When the reaction [C2F3O2]* + MoCl5 → Cl* + [C2F3O2]MoCl4 at a full inhibitor layer of CF3COOH (bound by CF3COOH + OH* → C2O2F3* + H2O; 3.4 per nm²), less one molecule per cell, on a-SiO2 with a surface OH coverage of 4.1 per nm² (lateral cell area 1.45 nm², under 10 Pa of gas) is calculated with transition-state theory on HSE06-D3(BJ)//r2SCAN+rVV10 (remark: not checked against measurements; one patch of a glass that a learned potential made; the slab has a lower form; with estimated vibrations), the log10 of the rate constant from the adsorbed state in s⁻¹ at 400 °C is -3.7.